Computed values

According to r²SCAN, CaNi4Ag (space group F-43m) has a reflectance at a wavelength of 450 nm of 59 %, a reflectance at a wavelength of 550 nm of 59 %, a reflectance at a wavelength of 633 nm of 59 % and a reflectance at a wavelength of 650 nm of 59 %. According to r²SCAN, titanium(IV) pyrophosphate (space group Pa-3) has a slope of Eg versus pressure of 47.4 meV/GPa, a calculated band gap volume deformation potential of -6.57 eV, a calculated change in the smallest direct energy gap per unit volumetric strain of -6.36 eV and a bulk modulus of 139 GPa. At the r2SCAN+U level, Sm2CoPdO6 (space group P21/c) shows a Bader partial charge averaged over Sm sites of 2.21 e, a Bader partial charge averaged over Co sites of 1.43 e, a Bader partial charge averaged over Pd sites of 1.39 e and a Bader partial charge averaged over O sites of -1.21 e. According to r²SCAN, Ca3Au4Al7 (space group C2/m) has an elastic constant C46 of -3.1 GPa. At the r²SCAN level, Ba3IrO6 (space group C2/m) (remark: elastically unstable) shows an elastic constant C11 of 160 GPa, an elastic constant C12 of 56.4 GPa, an elastic constant C13 of 81.4 GPa, an elastic constant C22 of 145 GPa, an elastic constant C23 of 89.8 GPa and an elastic constant C33 of 131 GPa. According to r²SCAN, the 119Sn Mössbauer spectrum of Hf3Zr2Sn2 (space group C2/m) has a Sn isomer shift relative to CaSnO3 or SnO2 of 1.55 mm/s, a Sn Mössbauer ΔEQ of 0.36 mm/s, a principal EFG component Vzz at the Sn site of -4.09 ×10²¹ V/m² and an electric field gradient asymmetry η at the tin nucleus of 0.68. At the r²SCAN level, Zr3Ni6As5 (space group Pmmn) shows a worst-axis ρ0λ of 34.2 ×10⁻¹⁶ Ω m². According to r²SCAN, Ba2ZnGe3 (space group Fmmm) has a L* of 71, a CIELAB a* of -5, a b* of 3 and a chroma in the CIE L*a*b* colour space of 6. At the r²SCAN level, Na2Pt3Ga (space group R-3m) shows a number of 5d electrons per platinum atom in filled states of 9.1, an EF-referenced center of mass of the occupied Pt 5d partial DOS of -2.86 eV, a number of 4s electrons per gallium atom in filled states of 1.3, an EF-referenced center of mass of the occupied Ga 4s partial DOS of -6.93 eV, a number of 4p electrons per gallium atom in filled states of 2.3 and an EF-referenced center of mass of the occupied Ga 4p partial DOS of -3.60 eV. At the r²SCAN level, Ca6EuO(PO4)4 (space group R-3m) shows a valence-band separation Ev1 − Ev2 within the VBM spin channel of 0.01 eV. According to r²SCAN, SrNi2P4 (space group I4/mmm) has a Bader partial charge averaged over Sr sites of 1.48 e, a Bader partial charge averaged over Ni sites of 0.02 e and a Bader partial charge averaged over P sites of -0.38 e. At the r²SCAN level, EuRh2 (space group Fd-3m) shows a local magnetic moment on Eu of 6.71 μ_B and a local magnetic moment on Rh of -0.37 μ_B. According to r2SCAN+rVV10, C7H7NS5 (space group P21/c) has an average Bader volume of C of 10.0 Å3, an average Bader volume of H of 6.1 Å3, an average Bader volume of N of 23.6 Å3 and an average Bader volume of S of 25.7 Å3. According to r²SCAN, Sc6WO12 (space group R-3) has a shear modulus of 83.4 GPa, an E of 217 GPa, a negative ratio of transverse to axial strain of 0.30, a density ρ of 4.98 g/cm³, a bulk modulus of 181 GPa and an AU of 0.56. According to HSE, Ba3TiTa4O15 (space group Pc) has a calculated energy gap of 3.89 eV. At the r²SCAN level, RuBiAs (space group P21/c) shows a L* of 75, a CIELAB a* of 1, a b* of -1 and a chroma in the CIE L*a*b* colour space of 2. According to r2SCAN+rVV10, gold(II) fluoride (space group Cmce) has a heat of formation of -0.97 eV per atom. At the HSE level, Rb3K5Br8 (space group R-3m) shows a calculated minimum direct energy gap of 5.60 eV, a calculated E_gap with SO coupling of 5.43 eV and a calculated min. direct gap (incl. SOC) of 5.43 eV. At the r²SCAN level, CaPt2Zn3 (space group P6/mmm) shows an Im ε_inter at ħω = 0.5 eV of 55, an Im ε_inter at ħω = 0.75 eV of 31, an Im ε_inter at ħω = 1 eV of 23, an Im ε_inter at ħω = 1.25 eV of 22, an Im ε_inter at ħω = 1.5 eV of 18 and an Im ε_inter at ħω = 2 eV of 6.2. At the r²SCAN level, Ti3Pt2In3 (space group P-62m) shows an electronic density of states N(EF) with SO coupling of 0.34 per eV per atom. At the r²SCAN level, MgPd2Al (space group Fm-3m) shows a minimum magnesium–palladium bond distance d_min of 2.68 Å and a minimum palladium–aluminum bond distance d_min of 2.68 Å. At the r²SCAN level, ScMg2Zn3 (space group P-3m1) shows an abs. cross section per particle volume (small sphere in water, 400–700 nm) of 15 μm²/μm³ and an abs. cross section per particle volume (small sphere in water, 700–1350 nm) of 3.9 μm²/μm³. According to r²SCAN, SrZnAl (space group C2/m) has a width of the hyperbolic frequency range of 0.00 eV and a mean imaginary part of the interband dielectric function from 800 to 2500 nm of 26. At the r²SCAN level, Ca6MgGa2 (space group Immm) shows a heat of formation of -0.27 eV per atom.